Simulation summary

Compound & Case & Theory & Remark & Core-level Hf 4f7/2 binding-energy shift (relative to the substrate's own line) [eV] \\
\hline
hydroxylated monoclinic HfO2(-111), with 2.3 terminal OH and 2.3 bridging OH per nm² & surface Hf atom (bonded to 6 O, and to N of the adsorbate; 1.8 Å below the adsorbate-free surface's top heavy atom; one of 2 alike) beside the adsorbed product of the step O-Hf(C5H5)(NMe2)2* + O → O-Hf(C5H5)(NMe2)(NMeCH2)* + OH (earlier: HfCp(NMe2)3 binds at O-H and loses NMe2 as HNMe2), coverage 0.76 per nm² & PBEsol ΔSCF on r²SCAN+rVV10 geometries & its lab check passed, but had no case like this; the product may have lower forms; less sure for a transition metal in a compound & -0.09 \\